We ran HISS on As1 B2 N1 in P-4m2, No. 115 (+1% biaxial strain in the (001) plane) and found that its volume per atom is 9 Å³ per atom.
When C1 V1 Zr1 in P2<sub>1</sub>/m, No. 11 is calculated with r²SCAN+SOC, the volume per atom is 14 Å³ per atom.
We ran r²SCAN+D3(BJ) on Cd2 Hg1 Mg1 Te4 in P-42m, No. 111 and found that its volume per atom is 34 Å³ per atom.
We ran r2SCAN on AuSnBi in P3m1 and found that its volume per atom is 27 Å³ per atom.